{"formula": "MnNi7", "sg": "Fm-3m", "xc": "DFT (PBEsol)", "phonon-limited resistivity along the most conductive direction at 300 K [μΩ-cm]": 3.59, "mean current spin polarization ⟨P⟩ (e-ph scattering only) [%]": 73, "magnitude of the mean spin polarization P of the phonon-limited conductivity [%]": 73, "maximum spin polarization of the phonon-limited current over all directions [%]": 73}
{"formula": "MoTe2", "sg": "R3m, no. 160", "case": "gap: HSE06, wavelength: 2000, thickness: 500", "xc": "r2SCAN with independent particles and HSE06's gap, at 2000 nm", "index of refraction at λ = 2000 nm (if hν is below the direct bandgap)": 4.14, "birefringence Δn at 2000 nm for a photon energy below the direct gap": 0.592}